SrAuAs (P-6m2), (11-20) surface, 8.8 Å film
functional: DFT (r2SCAN)
ionization potential (IP): 3.40 eV

LaY4Au5, (110) film, about 10 Å thick
functional: DFT (PBEsol)
calculated bandgap: 0.00 eV

Nb3B2 (P4/mbm), (101) surface, 4.3 Å film
functional: hybrid DFT (HSE06)
work function Φ: 3.69 eV
measured: Nb3B2 (P4/mbm): work function 3.3 eV (thermionic emission)

Ga3Al5As8 (Cm), neutral As-on-Ga antisite (site 2 of 2), 64-atom cell
functional: optPBE-vdW
calculated widest gap in the density of states around E$_F$: 0.430 eV
calculated HOMO-LUMO gap: 0.350 eV

Fr4K2I5Cl (P-3m1)
functional: DFT (PBEsol)
C$_{44}$: 9.48 GPa
energy relative to the composition-weighted average of Fr$_2$KI$_3$ and Fr$_2$KCl$_3$ in their P$\bar{3}$m1 forms: 12.10 meV per atom
Poisson's ratio (Voigt–Reuss–Hill average): 0.321
polycrystalline longitudinal elastic wave velocity v$_l$: 1.918 km s⁻¹
polycrystalline shear wave velocity: 0.985 km s⁻¹
θ$_D$^el: 88.99 K

wurtzite AlN (P6$_3$mc), nickel on the aluminum site (Ni$_{Al}$), site fraction 1/36
functional: DFT (r2SCAN)
cell spin magnetic moment: 3 μB
maximum local spin moment: 1.771 μB

Pb4SnSeTe4 (I4mm), neutral Pb vacancy (site 4 of 4), 30-atom cell
functional: optB86b-vdW
calculated widest gap in the density of states around E$_F$: 0.624 eV
calculated HOMO-LUMO gap: 0.000 eV

Ni$_2$HfSi$_2$ (I4/mmm)
functional: PBEsol+DMFT
maximum long-time d-shell magnetic moment in the paramagnetic phase: 0.048 μB
largest instantaneous d-electron local moment: 0.963 μB

Ti2Cr2GaS8 (Imm2), neutral Ti vacancy, 26-atom cell, from the pure elements
functional: DFT (PBEsol)
ΔE$_f$: 5.11 eV

TiV2Mn (Immm)
functional: hybrid DFT (HSE06)
N(E) within ~0.4 eV of E$_F$: 0.665 states/eV per atom

Rh$_6$Hf$_2$C (Fm$\bar{3}$m), neutral carbon vacancy (V$_{C}$), 36-atom cell, chemical potentials of the pure elements
functional: MACE-MPA-0 (machine-learned potential)
ΔE$_f$: 0.06 eV

Ni$_2$VSi$_3$ (R3m), arsenic on the silicon site (As$_{Si}$) (site 2 of 3), site fraction 1/12
functional: AM05
N(E) within ~0.4 eV of E$_F$: 0.527 states/eV per atom